At the PET-OMat-S (machine-learned potential) level, MgCdHgMnO4 (Cm) (remark: not the ground state) shows a B0 of 95 GPa. At the GGA-PBEsol level, Fe2CoGe (F-43m) shows a frequency of the lowest Γ-point optical mode (negative values denote imaginary frequencies) of 217.8 cm^-1.